DFT results

Calculations on a Ru_Zr center in monoclinic ZrO2 (charge +1, spin 3/2, about C1 symmetry, nucleus: Zr with 7 O at 2.04 to 2.25 Å, 3.2 Å from the atom with the most spin) with HSE06 hybrid DFT (remark: hardly checked against measurements for such a metal; the isotropic part is numerically unsure by about 3 MHz; the isotropic part lacks core polarization) yield an isotropic hyperfine parameter a for zirconium-91 of -7.08 MHz.